First-principles data

TaNiAl2 (I-4m2), -1.5% uniaxial strain along [001]; DFT-PBE; calculated band gap Eg 0.0 eV
HgZn5Se6 (Pm); DFT (LDA); cell volume per atom 23 Å³ per atom